| Compound | System | Theory | Remark | Result |
|---|---|---|---|---|
| CH2CCCHCHC(ads) → CHCCCHCHC(ads) + H(ads) on the Ir(211) surface | - | RPBE//rev-vdW-DF2 | not checked against measurements | reaction energy (each species adsorbed separately) -0.36 eV |
| otherwise H-covered 4H-SiC(0001) | reaction SiHCl(g) → SiHCl* (addition to dangling bonds; one Si atom bonds to the bare site) at a bare Si atom, a neighbouring Si bears H, 0.98 nm² cell | rev-vdW-DF2//r2SCAN+rVV10 | not checked against measurements | reaction energy (from the separated reactants to the product) -2.02 eV |
| β-phase Si3N4(0001) with mixed surface termination, 6.0 NH2 plus 6.0 NH per nm² | etch step (*N)2Si(OH)2 + HCOOH(g) → (*N)Si(OCHO)(OH)2 + *NH (HCOOH breaking the Si-N back bond; once the site has reacted with 1 H2O; the site also has a dative bond to *NH2), 1.50 nm² cell | RPBE//r2SCAN+rVV10 | not checked against measurements; other bonds change too | reaction energy (from the separated reactants to the product, at the best site found) -1.22 eV |
| surface decomposition of CH3OH* to CH2OH* + H* on the Al termination of RuAl(100) | - | optB88-vdW//rev-vdW-DF2 | not checked against measurements | reaction energy (each species adsorbed separately) -0.18 eV |